Computed values

- Ni3Mo (P63/mmc), neutral vacancy on the Mo sublattice, 24-atom cell: DFT-PBEsol electronic density of states near the Fermi level (within about 0.4 eV) 0.872 states/eV per atom
- Ba4N2HBr (R-3m), (11-20) facet, 4.0 Å film: TM electron affinity χ 1.32 eV